Computed values

PbSnS3 (Pm-3m), at 12 gigapascals
functional: r2SCAN
electronic DOS in a window of about ±0.2 eV centered on the Fermi energy: 0.216 states/eV per atom
Hill shear modulus: 49.34 GPa
Young's modulus (Voigt–Reuss–Hill average): 130.1 GPa
elastic modulus C11: 220.7 GPa
elastic modulus C12: 68.91 GPa
elastic modulus C44: 36.72 GPa

NbFeAs (P-62m)
functional: PBEsol+SOC
remark: not the ground state
electronic DOS in a window of about ±0.2 eV centered on the Fermi energy: 0.845 states/eV per atom
maximum spin magnetic moment on a single atom: 0.462 μB
largest orbital moment magnitude on any atom: 0.018 μB

TaVCo3Cu (R3m)
functional: PBEsol
electronic DOS in a window of about ±0.2 eV centered on the Fermi energy: 1.250 states/eV per atom

Ta5In3 (Cmmm)
functional: r²SCAN+SOC
electronic DOS in a window of about ±0.2 eV centered on the Fermi energy: 0.548 states/eV per atom

HfNbSnS6 (R3)
functional: r²SCAN+rVV10
electronic DOS in a window of about ±0.2 eV centered on the Fermi energy: 0.232 states/eV per atom
Hill shear modulus: 24.14 GPa
Young's modulus (Voigt–Reuss–Hill average): 59.22 GPa
elastic modulus C11: 131.2 GPa
elastic modulus C12: 31.12 GPa
elastic modulus C13: 9.90 GPa

ScNi2Ga7 (I4/mmm)
functional: r2SCAN
electronic DOS in a window of about ±0.2 eV centered on the Fermi energy: 0.257 states/eV per atom

Tl2VCl5Br (I4mm)
functional: r2SCAN
remark: doubtful: the average over energy may be far from the value at the Fermi level itself, and can even change the other way
electronic DOS in a window of about ±0.2 eV centered on the Fermi energy: 0.504 states/eV per atom

ScMnPt4 (F-43m)
functional: PBEsol
electronic DOS in a window of about ±0.2 eV centered on the Fermi energy: 0.729 states/eV per atom
near-E_F spin polarization: -37.45 %
maximum spin magnetic moment on a single atom: 4.086 μB

CaYB2S6 (R-3), at 1.5 gigapascals
functional: PBEsol
electronic DOS in a window of about ±0.2 eV centered on the Fermi energy: 0.678 states/eV per atom

ScPdNS (P4/mmm), on the lattice of ScNiNS
functional: r2SCAN
electronic DOS in a window of about ±0.2 eV centered on the Fermi energy: 0.230 states/eV per atom
Fermi velocity averaged over the Fermi surface: 9.077 10⁵ m/s

Cu2NiSn (R3m)
functional: MS1
electronic DOS in a window of about ±0.2 eV centered on the Fermi energy: 0.414 states/eV per atom

Co3Cu3Sn2 (Pmmm)
functional: vdW-DF-cx
electronic DOS in a window of about ±0.2 eV centered on the Fermi energy: 0.990 states/eV per atom
near-E_F spin polarization: -44.65 %
maximum spin magnetic moment on a single atom: 0.813 μB

LaNi5 (lanthanum pentanickel) (P6/mmm), at the lattice parameters of PuNi5
functional: r2SCAN
electronic DOS in a window of about ±0.2 eV centered on the Fermi energy: 0.666 states/eV per atom
near-E_F spin polarization: -55.76 %
maximum spin magnetic moment on a single atom: 0.463 μB

Au2GaSn2 (Cmc21), ε_[010] = -2.4%, uniaxial
functional: r2SCAN
electronic DOS in a window of about ±0.2 eV centered on the Fermi energy: 0.247 states/eV per atom
energy difference ΔE with respect to the unstrained lattice: 2.963 meV atom⁻¹
stress along the uniaxial loading direction (positive for tension): -1.627 GPa

Ni2AgRu4 (Imm2), at the lattice parameters of Ni2AgCu4
functional: r2SCAN
electronic DOS in a window of about ±0.2 eV centered on the Fermi energy: 0.872 states/eV per atom

Fe7Ni2 (P-3m1), +3.6% (0001) biaxial strain
functional: HISS
remark: doubtful: the cells may be in different spin or electronic states, so their differences needn't come from the stated change
electronic DOS in a window of about ±0.2 eV centered on the Fermi energy: 0.240 states/eV per atom
near-E_F spin polarization: -18.11 %
maximum spin magnetic moment on a single atom: 3.233 μB

ScSi (scandium monosilicide) (Pnma)
functional: LDA
electronic DOS in a window of about ±0.2 eV centered on the Fermi energy: 0.521 states/eV per atom

TaSn2Se6 (C2/m)
functional: MVS
electronic DOS in a window of about ±0.2 eV centered on the Fermi energy: 0.177 states/eV per atom

NbCoCu4 (F-43m)
functional: HSE06
remark: doubtful: a missing or small moment may come from starting with too little spin, or none
electronic DOS in a window of about ±0.2 eV centered on the Fermi energy: 0.158 states/eV per atom
Hill shear modulus: 52.71 GPa
Young's modulus (Voigt–Reuss–Hill average): 144.0 GPa
elastic modulus C11: 293.8 GPa
elastic modulus C12: 121.2 GPa
elastic modulus C44: 37.46 GPa

Sr2Cu3O5 (Cmmm), -2% (010) biaxial strain
functional: r2SCAN
electronic DOS in a window of about ±0.2 eV centered on the Fermi energy: 0.298 states/eV per atom
energy difference ΔE with respect to the unstrained lattice: 5.850 meV atom⁻¹
average in-plane stress (tensile positive): -3.643 GPa

VPtS4 (P2/m)
functional: r²SCAN+rVV10
electronic DOS in a window of about ±0.2 eV centered on the Fermi energy: 0.421 states/eV per atom
near-E_F spin polarization: 67.40 %
maximum spin magnetic moment on a single atom: 1.303 μB

La2LuNiAl3Ge2 (Amm2), +3% uniaxial strain along [010]
functional: r²SCAN+rVV10
electronic DOS in a window of about ±0.2 eV centered on the Fermi energy: 0.466 states/eV per atom

Sn4SiGe3 (R3m)
functional: HSE06
electronic DOS in a window of about ±0.2 eV centered on the Fermi energy: 0.050 states/eV per atom

NbCuAl (Imma)
functional: HSE12s
electronic DOS in a window of about ±0.2 eV centered on the Fermi energy: 0.422 states/eV per atom